Task: estimate the r²SCAN result for the (111) surface of La5GaSn2 (space group I4/mcm).
Answer: γ_surf 0.86 J m⁻²

Task: estimate the r²SCAN result for a (11-22) slab of Sc5Ge3 (scandium germanide) (space group P63/mcm).
Answer: workfunction 3.52 eV

Task: estimate the r²SCAN result for CCa4Ge7O28Zr4 (space group P1) (no spin).
Answer: ρ 4.25 g cm⁻³ and energy of cohesion 5.92 eV/atom

Task: estimate the r²SCAN+rVV10 result for a (311) slab of Sc-Os-Al compound Sc6Os7Al16 (space group Fm-3m).
Answer: γ_surf 2.19 J m⁻²

Q: What does r²SCAN give for the Ti-Zn-Ga compound Ti3Zn2Ga (space group Cmmm) (no spin)?
A: The formation energy from the elements is -0.34 eV/atom.

Task: estimate the r²SCAN, at 300 K with vibrations result for rocksalt MnN.
Answer: r2SCAN volume at room temperature including vibrational effects 9.30 Å^3/atom

Task: estimate the r²SCAN result for Tc3Si (technetium silicide) (space group P4/mmm).
Answer: formation energy from the elements -0.26 eV/atom

Q: What does HSE06 give for O9Sb2Te3 (space group P21/c)?
A: The formation energy from the elements is -1.00 eV/atom.

Q: What does r²SCAN+U (on a learned potential's structures, which DFT didn't relax again where its forces were small, with any size correction from that potential's own relaxations) give for ZnV2O4 (zinc vanadium oxide) (space group I41/a) (remark: here with no correction for the supercell's size)?
A: The Em(V_O) along the lowest-barrier path is 1.20 eV.

Task: estimate the r²SCAN result for the Sr-La-Mg compound Sr3LaMg4 (space group P4/mmm).
Answer: elongation ratio of the Wulff shape 1, ECS flatness 1.03, Wulff area ratio A_{hkl}/A_total for the dominant form 39 %, average surface energy of the equilibrium crystal shape 0.61 J m⁻², formation energy E_f of 5 nm NPs 0.112 eV/atom and sphericity Ψ of the equilibrium particle shape 0.95

Q: What does r²SCAN+rVV10 give for a neutral Zn vacancy defect in Mg2CdZnS4 (magnesium cadmium zinc sulfide) (space group I-42m)?
A: The vacancy-induced Δμ_tot is 0.00 μB.

Task: estimate the PBE0 result for F24In7MgSi4 (space group P-43m).
Answer: volume per atom 17.5 Å^3/atom